Simulation summary

We ran r²SCAN on a free-standing wire, 0.92 nm across and running along [110], of Pt₂Si (diplatinum silicide) (space group I4/mmm) (24-atom Pt₁₆Si₈ repeat unit, axial transport at 300 K) (remark: not checked against measurements; gapped, so only thermal carriers conduct and the value is very unsure) and found that its ballistic conductance is 0.655 G₀, its ballistic conductance per unit cross-sectional area is 0.0762 ×10¹⁵ S/m², its ballistic conductance per unit area normalised by its bulk value is 0.141 and its conductivity relative to bulk at the same constant relaxation time is 0.0377. We ran PBEsol on rescaled r2SCAN geometries on a free-standing wire, 0.79 nm across and running along [101̄0], of IrAl₃ (space group P6₃/mmc) (24-atom Al₁₈Ir₆ repeat unit, axial transport at 300 K) (remark: not checked against measurements) and found that its ballistic conductance G with a rigid -0.2 eV shift of the Fermi level is 3.71 G₀, its ballistic conductance G with a rigid -0.1 eV shift of the Fermi level is 4.08 G₀, its ballistic conductance G with a rigid +0.1 eV shift of the Fermi level is 2.52 G₀ and its ballistic conductance G with a rigid +0.2 eV shift of the Fermi level is 2.04 G₀.